Computed values

Within r2SCAN meta-GGA, TaNbP2 in Imm2 (Imm2 configuration, 50% heteroatomic pairs) is found to have a ΔE relative to the Imm2 ordered structure (17% unlike pairs) of -1.120 meV atom⁻¹.